Computed values

compound	space group	case	functional	remark	⁹¹Zr dipolar hyperfine term T (A∥ = a_iso + 2T) [MHz]
monoclinic ZrO2	-	Ca_Zr-H_i pair, charge 0, spin 1/2, about C1 symmetry, nucleus: Zr with 7 O at 2.09 to 2.17 Å, 2.09 Å from the atom with the most spin	DD-PBE0 on HSE06 geometries	this charge is never the stable one; the isotropic part lacks core polarization	-0.69
HfZrO4	Pc	Ag on Hf's site, polar orthorhombic phase, Hf and Zr in alternate (001) planes, charge -2, spin 1/2, about C1 symmetry, nucleus: Zr with 7 O at 2.05 to 2.24 Å, 3.44 Å from the atom with the most spin	r2SCAN on HSE06 geometries	hardly checked against measurements for such a metal; the isotropic part lacks core polarization; in a test radical the isotropic part was over 25% off the all-electron value	-0.29